Calculated properties

Compound & Space group & Case & Method & Remark & Result \\
\hline
CdI2-type FeBr₂ & P3̄m1, trigonal & nanosheet, 4 layers & DFT-LDA & - & DOS near EF (about ±0.2 eV) 1.265 states/eV per atom; DOS spin polarization near EF -100 %; maximum local spin moment 3.328 Bohr magnetons \\
Cu2Al3 & Immm & (001) surface, 13.9 Å film & DFT (PBEsol) & - & DOS near EF (about ±0.2 eV) 0.326 states/eV per atom \\
WMo₂ & - & thin (001)-oriented layer, about 13 Å thick ({110} on the underlying cubic axes), with Co for the outermost Mo & DFT (PBEsol) & - & DOS near EF (about ±0.2 eV) 1.196 states/eV per atom; DOS spin polarization near EF -38.89 % \\
SrAgCuSi & R3m, rhombohedral & - & DFT (PBEsol) & - & DOS near EF (about ±0.2 eV) 0.319 states/eV per atom; ⟨vF⟩ 7.355 10⁵ m/s \\
TiPdSi₂ & Pmc2₁, orthorhombic & - & DFT (PBEsol) & - & DOS near EF (about ±0.2 eV) 0.428 states/eV per atom \\
B1 InP & - & (110) facet, 5.9 Å film & DFT (PBE) & - & DOS near EF (about ±0.2 eV) 0.688 states/eV per atom \\
GdPt₃ & Pm3̄m, cubic & (111) facet, 11.8 Å film & rev-vdW-DF2+U & - & DOS near EF (about ±0.2 eV) 0.884 states/eV per atom; DOS spin polarization near EF 4.35 %; maximum local spin moment 6.901 Bohr magnetons \\
orthorhombic Ni₃Sb & - & (100) facet, 6.4 Å film & DFT (PBE) & doubtful & DOS near EF (about ±0.2 eV) 0.953 states/eV per atom \\
ZrLi & P4/nmm & (100) surface, 4.5 Å film & DFT (PBE) & - & DOS near EF (about ±0.2 eV) 1.057 states/eV per atom \\
VPt₃ & Pm3̄m, cubic & (111) facet, 4.5 Å film & r2SCAN meta-GGA & - & DOS near EF (about ±0.2 eV) 1.138 states/eV per atom; DOS spin polarization near EF 13.86 %; maximum local spin moment 1.643 Bohr magnetons \\
BaMn₂Sb₂ & I4/mmm, tetragonal & (101) facet, 8.4 Å film & DFT (PBE) & not the ground state & DOS near EF (about ±0.2 eV) 0.638 states/eV per atom; DOS spin polarization near EF 2.28 %; maximum local spin moment 2.550 Bohr magnetons \\
Fe₃CoPdNi & Amm2, orthorhombic & (010) facet, 5.3 Å film & DFT (PBEsol) & - & DOS near EF (about ±0.2 eV) 1.044 states/eV per atom; DOS spin polarization near EF -61.20 %; maximum local spin moment 3.024 Bohr magnetons \\
TaGe₂ & - & thin (0001)-oriented layer, about 11 Å thick, with Al for the outermost Ge & DFT (PBE) & - & DOS near EF (about ±0.2 eV) 0.556 states/eV per atom \\
LiNbO3-type LiOsO3 & R3c & (11-20) surface, 7.6 Å film & DFT (PBE) & - & DOS near EF (about ±0.2 eV) 0.427 states/eV per atom \\
B20 MnSi & - & (001) facet, 4.5 Å film & DFT-LDA & - & DOS near EF (about ±0.2 eV) 0.741 states/eV per atom; DOS spin polarization near EF -29.17 %; maximum local spin moment 2.518 Bohr magnetons \\
C54 TiGe₂ & - & (001) facet, 4.4 Å film & revPBE & - & DOS near EF (about ±0.2 eV) 0.579 states/eV per atom \\